formula & case & theory & ballistic conductance per area (across the (001) plane) [×10¹⁵ S/m²] & ballistic conductance per area (across the (100) plane) [×10¹⁵ S/m²] & ballistic conductance per area (across the (110) plane) [×10¹⁵ S/m²] & ballistic conductance per area (across the (101) plane) [×10¹⁵ S/m²] & ballistic conductance per area (across the (111) plane) [×10¹⁵ S/m²] \\
\hline
tetragonal Ni$_{12}$P$_{5}$ & r2SCAN structure & HSE06 & 0.514 & 0.389 & 0.376 & 0.510 & 0.498 \\